{"formula": "BaCaCuBiO₅", "sg": "#99", "case": "neutral point defect V_{Ca}, 36-atom cell", "xc": "r2SCAN+rVV10", "remark": "doubtful", "spin polarisation near the Fermi level [%]": -13.99, "net spin moment of the cell [μB]": 1.376, "largest spin moment on one atom [μB]": 0.239}
{"formula": "Cr₂GaN MAX phase", "case": "point defect Al_{Cr}, 1 in 16", "xc": "DFT (r2SCAN)", "remark": "doubtful: the cells may be in different spin or electronic states, so their differences needn't come from the stated change", "spin polarisation near the Fermi level [%]": 19.45, "net spin moment of the cell [μB]": 30.81}
{"formula": "FeCoNi4", "sg": "Pmm2", "case": "(110) surface, 4.0 Å film", "xc": "SOGGA", "remark": "doubtful", "spin polarisation near the Fermi level [%]": -71.08}
{"formula": "Zr₃VIn₂C₂", "sg": "#156", "case": "point defect B_{C} (next to 3 V and 3 Zr), 1 in 8", "xc": "DFT (r2SCAN)", "spin polarisation near the Fermi level [%]": 4.34, "largest spin moment on one atom [μB]": 1.200}
{"formula": "Nb₂WVS₈", "sg": "#25", "xc": "HSE06+D3(BJ)", "remark": "doubtful", "spin polarisation near the Fermi level [%]": -17.62}
{"formula": "(110) ScMnRh₂ surface", "sg": "#225", "case": "4.4 Å film", "xc": "DFT (PBEsol)", "remark": "doubtful", "spin polarisation near the Fermi level [%]": 30.28}
{"formula": "Mg7Au", "sg": "Fm-3m", "case": "Mn substituting for Mg (next to 12 Mg), 1 in 56", "xc": "DFT (r2SCAN)", "spin polarisation near the Fermi level [%]": -0.06, "largest spin moment on one atom [μB]": 4.093}
{"formula": "MgZr3Co2", "sg": "P4/mmm", "case": "(110) surface, 6.5 Å film", "xc": "hybrid DFT (HSE06)", "spin polarisation near the Fermi level [%]": 10.17, "largest spin moment on one atom [μB]": 1.586}
{"formula": "Mn2Fe3Ni5", "sg": "P2/m", "case": "neutral Mn vacancy, 30-atom cell", "xc": "SOGGA11", "remark": "doubtful", "spin polarisation near the Fermi level [%]": -1.11, "net spin moment of the cell [μB]": 31.49, "largest spin moment on one atom [μB]": 2.730}
{"formula": "CoCu₃Ni", "sg": "#8", "xc": "DFT (r2SCAN)", "spin polarisation near the Fermi level [%]": -48.50, "shear modulus (Hill average) [GPa]": 61.39, "Young's modulus (Hill average) [GPa]": 164.8, "largest spin moment on one atom [μB]": 1.943, "Poisson's ratio (Hill average)": 0.343, "longitudinal speed of sound in a polycrystal [km/s]": 5.306}
{"formula": "Nb3MnSe6", "sg": "P6322", "case": "Ti substituting for Nb (site 2 of 2), 1 in 12", "xc": "hybrid DFT (HSE06)", "remark": "doubtful: the average over energy may be far from the value at the Fermi level itself, and can even change the other way", "spin polarisation near the Fermi level [%]": 52.46}
{"formula": "(110) FeRh₅Ga₄ surface", "sg": "#123", "case": "4.2 Å film", "xc": "DFT (PBEsol)", "remark": "doubtful", "spin polarisation near the Fermi level [%]": -14.51}
{"formula": "MnO", "sg": "#189", "xc": "DFT (r2SCAN)", "remark": "doubtful", "spin polarisation near the Fermi level [%]": 70.35}
{"formula": "Mn3Fe4", "sg": "R3m", "case": "Ru substituting for Fe (site 1 of 4), 25% Ru", "xc": "r2SCAN+rVV10", "remark": "not the ground state", "spin polarisation near the Fermi level [%]": -24.54, "net spin moment of the cell [μB]": 19.15, "largest spin moment on one atom [μB]": 3.597}
{"formula": "Fe3O4", "sg": "Cmcm", "case": "Si substituting for Fe (site 1 of 2), 1 in 18", "xc": "DFT (r2SCAN)", "remark": "not the ground state; doubtful: the cells may differ in a second way, such as a distortion that only some of them made, so their differences needn't come from the stated change", "spin polarisation near the Fermi level [%]": -97.82}
{"formula": "FeRh₂Al₈", "case": "slab cut parallel to the (001) plane, about 11 Å thick (on the ordered crystal's own axes), with In for the outermost Al", "xc": "hybrid DFT (HSE06)", "remark": "doubtful", "spin polarisation near the Fermi level [%]": 14.10, "largest spin moment on one atom [μB]": 2.160}
{"formula": "Sr2CoAuN", "sg": "P4/mmm", "case": "neutral Co-on-Au antisite, 30-atom cell", "xc": "r2SCAN+rVV10", "remark": "doubtful", "spin polarisation near the Fermi level [%]": -29.03, "net spin moment of the cell [μB]": 3.466, "largest spin moment on one atom [μB]": 1.949}
{"formula": "Sr₂CoO₂Cl₂", "sg": "#139", "case": "point defect Cu_{Co}, 1 in 5", "xc": "DFT (PBEsol)", "spin polarisation near the Fermi level [%]": -72.63, "net spin moment of the cell [μB]": 8.909, "largest spin moment on one atom [μB]": 1.939}
{"formula": "Ba₃FeRuO₈", "sg": "#160", "xc": "WC", "spin polarisation near the Fermi level [%]": 21.75, "largest spin moment on one atom [μB]": 2.802}
{"formula": "VSb3Se8", "sg": "R-3m", "case": "sheet, 1 layer", "xc": "rVV10", "remark": "doubtful", "spin polarisation near the Fermi level [%]": 34.00}
{"formula": "ZrNb₂MoS₈", "sg": "#156", "xc": "r2SCAN+rVV10", "spin polarisation near the Fermi level [%]": -32.67, "largest spin moment on one atom [μB]": 0.521}
{"formula": "RbFe2Te3", "sg": "C2221", "case": "Rh substituting for Fe, 1 in 8", "xc": "DFT (r2SCAN)", "spin polarisation near the Fermi level [%]": 15.38, "net spin moment of the cell [μB]": 2.987, "largest spin moment on one atom [μB]": 3.290}
{"formula": "(112̄0) CoCu₃ surface", "sg": "#187", "case": "7.5 Å film", "xc": "AM05", "remark": "doubtful", "spin polarisation near the Fermi level [%]": -46.76}
{"formula": "Ni₅Cu₇", "sg": "#156", "xc": "DFT (r2SCAN)", "remark": "doubtful", "spin polarisation near the Fermi level [%]": -51.37}
{"formula": "Ca₆VO₈", "sg": "#225", "xc": "OFR2", "spin polarisation near the Fermi level [%]": 99.97, "largest spin moment on one atom [μB]": 0.967}
{"formula": "RhCu₂", "sg": "#164", "case": "point defect Fe_{Rh}, 1 in 9", "xc": "DFT (PBEsol)", "remark": "doubtful", "spin polarisation near the Fermi level [%]": -6.82, "net spin moment of the cell [μB]": 3.239}
{"formula": "Cs₂Rh₂NiS₄", "case": "slab cut parallel to the (110) plane, about 8 Å thick (on the ordered crystal's own axes), with Te for the outermost S", "xc": "DFT (PBEsol)", "remark": "doubtful", "spin polarisation near the Fermi level [%]": 15.65}
{"formula": "(110) Co₂Pt₂NiAl surface", "sg": "#99", "case": "7.6 Å film", "xc": "HSE03", "remark": "doubtful", "spin polarisation near the Fermi level [%]": -26.84}
{"formula": "RuPd₇Pt", "sg": "#44", "xc": "DFT (PBEsol)", "spin polarisation near the Fermi level [%]": 0.36}
{"formula": "(100) Mg₁₃Mn surface", "sg": "#12", "case": "12.3 Å film", "xc": "DFT (r2SCAN)", "remark": "not the ground state; doubtful", "spin polarisation near the Fermi level [%]": 2.97}
{"formula": "(100) FePtPdNi surface", "sg": "#119", "case": "5.7 Å film", "xc": "DFT (r2SCAN)", "remark": "doubtful", "spin polarisation near the Fermi level [%]": -69.79}
{"formula": "TiPt₂", "case": "slab cut parallel to the (010) plane, about 8 Å thick, with Pd for the outermost Pt", "xc": "DFT (r2SCAN)", "spin polarisation near the Fermi level [%]": 9.86, "largest spin moment on one atom [μB]": 0.746}